| compound | symmetry | functional | result |
|---|---|---|---|
| monoclinic NaHgF4 | C2/m | r2SCAN | m_e* 6.80 mₑ |
| monoclinic La8Cu2Al | C2/m | r2SCAN | average Bader volume per La atom 29.9 Å3; average Bader volume per Cu atom 28.8 Å3; average Bader volume per Al atom 36.8 Å3 |
| triclinic KAg2HfF8 | P-1 | r2SCAN | splitting between the top valence band and the next same-spin band 0.22 eV |
| hexagonal V2RuN | P6_3/mmc | r2SCAN | 400–700 nm absorption cross section per volume of a sphere in water in the small-particle limit 7.6 μm²/μm³; 700–1350 nm absorption cross section per volume of a sphere in water in the small-particle limit 2.7 μm²/μm³ |
| Y2Ir4ZnSi3 | P-4m2 | r2SCAN | real dielectric function ε_1(633 nm) 4.1; imaginary dielectric function ε_2(633 nm) 21 |
| NaGd(NH2)4 | C2/c | r2SCAN | ΔE_f -0.59 eV per atom |
| tetragonal BaGa2Al2 | I4/mmm | r2SCAN | rigidity modulus 41.6 GPa; Young's modulus 100 GPa; Poisson's ratio σ 0.21; mass density 4.89 g/cc; bulk modulus B 56.8 GPa; universal anisotropy index (5G_V/G_R + K_V/K_R − 6) 0.10 |
| rhombohedral IrPd3Ga4 | R3 | r2SCAN | real dielectric function ε_1(633 nm) 4.3; imaginary dielectric function ε_2(633 nm) 17 |